Simulation summary

Crystal & Space group & System & Theory & Remark & Result \\
\hline
tetragonal Sc4SiTe4(001) & I4/m, tetragonal & slab: large & r²SCAN & - & adsorption energy of N by r2SCAN -1.11 eV \\
tetragonal MnGaN2 & I-42d, tetragonal & - & r²SCAN & the magnetic order is undecided & largest atomic moment 3.09 μB; magnetisation 0.00 T; size of the spin polarisation at Fermi level 0.00 % \\
rhombohedral EuTi16Ge15O48 & R3, rhombohedral & - & r2SCAN+U+rVV10 & - & volume 13.6 Å³/atom \\
rhombohedral Hg2Al2C & R-3m, rhombohedral & - & r²SCAN & - & density 9.88 g/cm³; energy above competing phases 132 meV/atom; cohesive energy 3.12 eV/atom; states at Fermi level 0.34 per eV per atom \\
Fe2VAl & Fm-3m & - & r²SCAN & - & density 6.96 g/cm³; energy above competing phases -43 meV/atom; cohesive energy 4.66 eV/atom \\
monoclinic CaCoO(AsO4) & C2/c, monoclinic & - & HSE06 & - & calculated band gap 3.17 eV \\
chalcopyrite cadmium silicon arsenide & - & - & G0W0 from r2SCAN (with r2SCAN's spin-orbit coupling added) & - & calculated least direct gap by G0W0 with spin-orbit coupling 1.53 eV; calculated excess of the least direct gap over the band gap by G0W0 with spin-orbit coupling 0.00 eV \\
orthorhombic hafnium digermanide (HfGe2) & Cmcm, orthorhombic & (021) surface & r²SCAN & - & surface energy 1.04 J/m2 \\
orthorhombic Mn2Ir3PdAu & Cmmm, orthorhombic & - & r²SCAN & - & bulk modulus 203 GPa \\
tetragonal V3F14 & I4/m, tetragonal & - & HSE06 & - & calculated band gap 3.58 eV \\
NaAlZr2N4 & Cmcm & - & r2SCAN+rVV10 & - & net moment 0.00 μB/atom \\
tetragonal KRh8Sb5 & P4/mmm, tetragonal & - & r²SCAN & - & bulk modulus 67 GPa \\
triclinic MoSb2S(101) & P-1, triclinic & slab: large & r²SCAN & - & adsorption energy of H by r2SCAN -0.15 eV; adsorption energy of OH by r2SCAN -0.09 eV; adsorption energy of H less that of OH by r2SCAN -0.06 eV \\
cubic Ba2BiScO6(211) & Fm-3m, cubic & - & r²SCAN & - & surface energy 1.18 J/m2 \\
rhombohedral cesium hexafluorotantalate (CsTaF6) & R-3m, rhombohedral & - & r²SCAN & - & bulk modulus 16 GPa \\
Bi6Al5IrTe6O36 & P321 & - & the study of doping limits (r2SCAN, against HSE06's band edges) & - & p-type doping limit above the valence-band top 0.40 eV; n-type doping limit below the conduction-band bottom 1.39 eV \\
hexagonal AlVN2 & P6_3/mmc, hexagonal & - & HSE06 & - & calculated band gap 1.29 eV \\
CdMn3Te4 & P-43m & - & r2SCAN+rVV10 & - & density 5.14 g/cm³; energy above competing phases 25 meV/atom; cohesive energy 3.25 eV/atom \\
tetragonal Y17Zr2N21 & P4/mmm, tetragonal & - & r²SCAN & - & energy of formation -1.83 eV/atom \\
monoclinic yttrium oxyorthogermanate (Y2GeO5) & C2/c, monoclinic & carriers: electrons & HSE06 & - & electron mass in HSE06, in the lightest direction 0.44 mₑ; electron mass in HSE06, in the heaviest direction 0.51 mₑ; assured density-of-states mass of the electrons in HSE06 0.47 mₑ; complexity factor of the electrons in HSE06 1; assured complexity factor of the electrons in HSE06 1; least vertical distance from the electrons' band to the next, near its edge, in HSE06 1.16 eV \\
monoclinic Cu2HgSiSeS3(001) & Cm, monoclinic & - & r²SCAN & - & surface energy 0.34 J/m2 \\
tetragonal disilicon carbide (Si2C) & P4_2/ncm, tetragonal & - & r²SCAN & - & net moment 0.00 μB/atom \\
tetragonal ordered InSb0.5P0.5(110) & I-42d, tetragonal & - & r2SCAN+rVV10 & - & ionization energy 5.08 eV \\
rhombohedral Ca15ThSn16O48 & R3, rhombohedral & - & B3LYP & - & volume 13.9 Å³/atom \\
CsCuSc2Se4 & Cmcm & - & r2SCAN+rVV10 & - & density 5.12 g/cm³; energy above competing phases 64 meV/atom; cohesive energy 4.57 eV/atom \\
tetragonal Lu3SeS & P4/nmm, tetragonal & - & r2SCAN+D4 & the magnetic order is undecided & net moment 0.07 μB/atom \\
tetragonal ordered InAs0.25P0.75 & I-42m, tetragonal & - & r2SCANh & - & net moment 0.00 μB/atom \\
monoclinic Ba2HfS5 & P2, monoclinic & - & r2SCAN+rVV10 & - & net moment 0.00 μB/atom \\
rhombohedral AgPaO3(11-26) & R-3c, rhombohedral & - & r²SCAN & - & surface energy 1.05 J/m2 \\
weberite-type cadmium pyroantimonate & - & - & r2SCAN+rVV10 & - & shear modulus 88 GPa; Young's modulus 227 GPa \\
Li5Ga11Sb6SiSe9S3 & P1 & - & r2SCAN+rVV10 & - & density 4.48 g/cm³; energy above competing phases 40 meV/atom; cohesive energy 3.46 eV/atom \\
monoclinic LiGdHg7Zn7Se8S8 & Cm, monoclinic & - & r2SCAN+rVV10 & - & density 6.42 g/cm³; energy above competing phases 117 meV/atom; cohesive energy 2.83 eV/atom \\